DFT results

| formula | symmetry | theory | remark | heat of formation [eV per atom] | measured |
|---|---|---|---|---|---|
| Zr2Mo3Al | R-3m | SevenNet-0 (machine-learned potential) | - | -0.3 | - |
| LaAgCuIn3 | P-6m2 | LDA | doubtful: it includes the strain energy of another functional's geometry | -0.3 | - |
| CaSiF6 | Fm-3m | SCAN+rVV10 | - | -3.8 | CaSiF6 (tetragonal): formation enthalpy -2824 kJ/mol, or -3.659 eV/atom (298.15 K) |
| Ge2Si | P3m1 | SCAN | doubtful: it includes the strain energy of another functional's geometry | 0.0 | - |
| BiSO3F | P2_1/m | SevenNet-l3i5 (machine-learned potential) | - | -1.5 | - |
| Hf4AuZn | Cmmm | HSE06 | - | -0.3 | - |
| MgCuAl | Imma | PET-OMAD-S (machine-learned potential) | - | -0.2 | - |
| ZrWSe3Te | P3m1 | LDA | - | -0.7 | - |
| SrGe2 (strontium digermanide) | I4_1/amd | vdW-DF2 | - | -0.5 | - |
| PdIn3 | Cmcm | SG4 | doubtful: it relaxed to a cell whose proportions differ from the given one's by over 8% | -0.1 | - |
| Cd2Zn2Se3Te | R3m | WC | doubtful: it includes the strain energy of another functional's geometry | -0.5 | - |
| TiIrCdAl | F-43m | r2SCAN | - | -0.5 | - |
| Ca2AuP | R3m | LDA | doubtful: it includes the strain energy of another functional's geometry | -0.8 | - |
| ordered Sc0.6Al0.4N | Immm | PET-OMAD-S (machine-learned potential) | - | -1.7 | - |
| Ta9Sn2Pb | C2/m | r2SCAN | - | 0.1 | - |
| Ni2CuAl4 | I4/mmm | HSE06 | - | -0.5 | - |
| Ra2SrWO6 | C2/m | rev-vdW-DF2 | doubtful: it includes the strain energy of another functional's geometry | -2.9 | - |
| CaNbNO2 | P4mm | PBEsol | - | -2.3 | - |
| Ba2CaTaS6 | C2/m | r2SCAN | - | -1.8 | - |
| TaWB | Cmcm | HSE06 | - | -0.6 | - |
| Zr2TiAuN | P4/mmm | MACE-MPA-0 (machine-learned potential) | - | -1.0 | - |
| Lu2CN2O2 | P-3m1 | LDA | doubtful: it includes the strain energy of another functional's geometry | -2.4 | - |
| Sc4BiSb3 | Cmmm | r2SCAN+SOC | - | -1.1 | - |
| GaAl5P5As | Cm | rVV10 | - | -0.6 | - |
| MgZn2Se2Te | P3m1 | PET-OMat-S (machine-learned potential) | - | -0.7 | - |
| Ag4SnSb | P4mm | r2SCAN | - | 0.1 | - |
| BeZnSn2P2As2 | P1 | PET-OMat-S (machine-learned potential) | - | -0.2 | - |
| NaBHfO4 | I-4 | TPSS | doubtful: it includes the strain energy of another functional's geometry | -2.7 | - |
| Ba2Sr2AsSbBr2 | P2/m | r2SCAN | - | -1.8 | - |
| BaRh2In | R-3m | HSE06 | - | -0.5 | - |
| Ni3Ag3O4 | R-3m | HSE06 | doubtful: the cell isn't fully relaxed | -0.3 | - |
| Ba2CaV2O8 | R-3m | HSE06 | - | -2.9 | - |